First-principles data

Compound; Symmetry; Case; Functional; Remark; Result; experiment
wurtzite aluminium phosphide (11-20) surface; P6_3mc; 15.5 Å thick film; PBE0@PBE; -; calculated E_g (direct) 3.291 eV; bulk AlP (zincblende, F-43m): smallest direct gap = 3.63 eV (4 K, optical)
Ta2W2SSe7; Pm; -; r2SCAN+D3(BJ); -; E_f -0.8 eV atom⁻¹; -
Ge2STe; Cm; In substituting for Ge (site 1 of 2), 1 in 18; GGA-PBEsol; doubtful; energy of substitution -0.2 eV; -
MgGeAs2; Pna21; (010) surface, 12.6 Å film; SCAN; -; electron affinity χ 4.2 eV; -